DFT results

At the r2SCAN level, In9Pd2Ca3 (No. 71) shows a unscreened plasma energy of free electrons of 3.93 eV, a least unscreened plasma energy over polarisations of 3.41 eV, a lowest plasmon of 11.73 eV, a plasmonic quality −ε1/ε2 at 633 nm of 0.29, a sunlight absorbed by an opaque piece of 37 % and a daylight through a 10 nm film of 21 %. At the r2SCAN level, Sn5Pt (No. 140) shows a unscreened plasma energy of free electrons of 4.74 eV, a least unscreened plasma energy over polarisations of 4.57 eV, a lowest plasmon of 14.22 eV, a plasmonic quality −ε1/ε2 at 633 nm of 0.48, a sunlight absorbed by an opaque piece of 27 % and a daylight through a 10 nm film of 13 %.